First-principles data

| Formula | Symmetry | System | Method | Remark | Result |
|---|---|---|---|---|---|
| BiSb3Ge2O10 | P1 | - | GW (G₀W₀@r²SCAN) | - | calculated band gap 4.1 eV |
| La3GaSi | P21/m | (010) surface, 9.7 Å film | DFT-PBEsol | - | surface energy σ 1.0 J/m² |
| Nb3In | Pm-3n | Ir substituting for In, 1 in 8 | DFT-HSE06 | doubtful | substitution energy E_sub -2.0 eV |
| Cs2TeI4 | I4/mmm | neutral Te vacancy, 28-atom cell | DFT-PBEsol | doubtful: the moment doesn't fit the electron count, so bands are partly filled on this k-mesh | calculated maximum bandgap in the neighbourhood of the Fermi energy 1.444 eV; calculated HOMO-LUMO gap 0.000 eV |
| CuCa2O2Cl2 | I4/mmm | (100) face, 7.6 Å thick layer | HSEsol | - | density of states within about 0.2 eV of the Fermi energy 0.211 states/eV per atom |
| KCsAs2F8 | C2 | - | SevenNet-l3i5 (machine-learned potential) | - | formation energy -2.5 eV atom⁻¹ |
| In2AgPTe2 | I-4m2 | - | r²SCANh | - | calculated band gap 0.7 eV |
| Co3PdNi3 | I4mm | (100) surface, 6.3 Å film | DFT-r2SCAN | - | calculated band gap 0.0 eV |
| CsLuTe2 (cesium lutetium telluride) | P63/mmc | (11-20) face, 11.0 Å thick layer | MS1 | doubtful: it includes the strain energy of another functional's geometry | surface energy σ 0.3 J/m² |
| Sc4ZnS2 (scandium zinc sulfide) | P21/m | Cl dopant on a S site, site fraction 1/8 | SG4 | doubtful: it includes the strain energy of another functional's geometry | substitution energy E_sub 1.4 eV |
| RbGeH3 | P21/m | - | DFT-PBEsol | - | ⟨ε∞⟩ 3.851; polarization-averaged long-wavelength refractive index 1.962 |
| Fe3Ge | Pm-3m | In substituting for Fe, 1 in 24 | DFT-PBEsol | - | cell length a 3.609 Å; avg. dopant–NN distance (12 neighbors) 2.648 Å; volume change per atom 2.103 % |
| Sc6As2Te3Se | C2/m | neutral Se-on-As antisite, 36-atom cell, from the pure elements | r²SCAN+SOC | doubtful: it includes the strain energy of another functional's geometry | ΔEf -0.2 eV |
| Pd-Ag compound Pd5Ag | P4/mmm | (101) face, 10.7 Å thick layer | optB88-vdW | - | work function Φ 5.0 eV |
| 2H-NbSe2 | - | As dopant on a Se site, site fraction 1/16 | r²SCAN+D3(BJ) | - | cell length a 3.467 Å; c-axis length 12.76 Å; avg. dopant–NN distance (3 neighbors) 2.558 Å; volume change per atom -0.687 % |
| Y-Rh-Ni compound Y4RhNi | C2/c | (110) face, 12.4 Å thick layer | r²SCAN+rVV10 | - | work function Φ 3.4 eV |
| W-Pd compound WPd4 | R-3m | - | BEEF-vdW | - | density of states within about 0.4 eV of the Fermi energy 1.131 states/eV per atom |
| NbVO4 (niobium vanadium oxide) | Cmcm | - | r²SCAN-L | - | magnetic moment per atom 0.3 μB/atom |
| V-Rh-Al compound VRh6Al | P4/mmm | Cu dopant on a Rh site (site 2 of 2), site fraction 1/24 | AM05 | doubtful: it includes the strain energy of another functional's geometry | substitution energy E_sub 0.5 eV |
| Cu-Sn compound Cu3Sn | P63/mmc | Mn dopant on a Cu site, x_Mn = 8.33% | DFT-r2SCAN | - | cell length a 5.523 Å; c-axis length 4.321 Å; avg. dopant–NN distance (12 neighbors) 2.728 Å; volume change per atom 1.523 % |
| Ca2PtSi (calcium platinum silicide) | R3m | Al dopant on a Pt site, site fraction 1/7 | DFT-r2SCAN | doubtful | substitution energy E_sub 1.8 eV |
| SnMoSe4 (tin molybdenum selenide) | Cm | 2D slab, thickness 1 layer | DFT-HSE06 | doubtful: it includes the strain energy of another functional's geometry | formation energy -0.2 eV atom⁻¹ |
| PbCdSn2Se4 | Pmmm | - | r²SCAN0 | doubtful: the k-mesh, or the interpolation on it, may be too coarse | calculated maximum bandgap in the neighbourhood of the Fermi energy 0.318 eV; calculated HOMO-LUMO gap 0.318 eV |
| kagome metal V3KSb5 | - | neutral Sb monovacancy (6-fold site), 27 atoms/cell | mBEEF | - | density of states within about 0.4 eV of the Fermi energy 0.565 states/eV per atom |
| V-Pt-Ni compound VPt5Ni6 | Immm | (001) face, 11.3 Å thick layer | DFT-HSE06 | - | density of states within about 0.2 eV of the Fermi energy 0.772 states/eV per atom |
| Ca-Zn-Al compound Ca2Zn7Al | P-4m2 | Ta dopant on a Ca site, site fraction 1/8 | r²SCAN+SOC | - | density of states within about 0.4 eV of the Fermi energy 0.397 states/eV per atom |
| Ba5AgZn4 | P4/mmm | (110) surface, 11.3 Å film | HISS | - | density of states within about 0.2 eV of the Fermi energy 0.879 states/eV per atom |
| L21 GaRu2Mn | - | - | PBEsol+DMFT | not the ground state | largest lasting magnetic moment of any d shell in the paramagnetic regime 2.843 Bohr magnetons; maximum instantaneous local moment of a d shell 3.167 Bohr magnetons |
| Cs2HgF5 (cesium mercury fluoride) | P4/mmm | neutral F monovacancy (6-fold site), 32 atoms/cell | DFT-r2SCAN | - | avg. 1NN radial relaxation around the defect (+ outward, − inward) -0.070 Å; maximum change in position of a host atom 0.189 Å |
| La-Pd-Zn compound La5Pd5Zn2 | C2/m | neutral Pd on the Zn site, 36 atoms/cell | HSEsol | - | density of states within about 0.4 eV of the Fermi energy 0.521 states/eV per atom |
| Zn3CdS2Se2 | R3m | neutral Zn monovacancy (next to 4 S), 32 atoms/cell | WC | - | calculated maximum bandgap in the neighbourhood of the Fermi energy 1.265 eV; calculated HOMO-LUMO gap 0.000 eV |
| Mn-Fe-Ni compound Mn3Fe3Ni4 | P4/mmm | - | DFT-PBEsol | doubtful | bulk elastic modulus 222 GPa |